{"formula": "aqueous oxidation of the Si-C bond of Si(OH)2F-CH3 (a cluster model of a low-k organosilicate) by HO2⁻", "case": "stepwise oxidation mechanism, 3 additional explicit waters, etchant concentration 1 mol/L", "xc": "ωB97M-V/C-PCM//B3LYP-D4", "remark": "this method missed its lab check; the change with temperature is unreliable; probably too high, as this functional overestimates saddles with a long O-O bond", "log10 of the Eyring rate per bond in s⁻¹ (80 °C, 1 mol/L of etchant)": -6.9}
{"formula": "single Rh_N substitution 4.3 Å below the (100) surface of TiN", "xc": "r²SCAN+rVV10 on rescaled rev-vdW-DF2 geometries", "remark": "the same calculation in rev-vdW-DF2 missed its lab check on pure metals", "substitution energy (Rh taken from solid Rh, N returned to gaseous NH3 minus 3/2 H2) [eV]": 6.39}
{"formula": "β-silicon nitride", "sg": "P63/m, no. 176", "case": "P-for-Si substitution adjacent to a Ti-for-Si substitution (P_Si–Ti_Si), lowest-energy configuration for each charge state", "xc": "DD-r²SCAN", "remark": "the supercell may bias an open shell's anisotropy; not checked against measurements", "lowest principal value of the elastic dipole (positive if it expands the crystal) (charge -2, Fermi level at the valence band top) [eV]": 12.8, "middle principal value of the elastic dipole (positive if it expands the crystal) (charge -2, Fermi level at the valence band top) [eV]": 14.2, "highest principal value of the elastic dipole (positive if it expands the crystal) (charge -2, Fermi level at the valence band top) [eV]": 29.3}
{"formula": "sapphire (aluminum oxide)", "case": "C-for-Al substitution adjacent to a Ca-for-Al substitution (C_Al–Ca_Al), lowest-energy configuration for each charge state", "xc": "r2SCAN meta-GGA", "remark": "not checked against measurements", "lowest principal value of the elastic dipole (positive if it expands the crystal) (charge -2, Fermi level at the valence band top) [eV]": 7.8, "middle principal value of the elastic dipole (positive if it expands the crystal) (charge -2, Fermi level at the valence band top) [eV]": 28.5, "highest principal value of the elastic dipole (positive if it expands the crystal) (charge -2, Fermi level at the valence band top) [eV]": 45.3}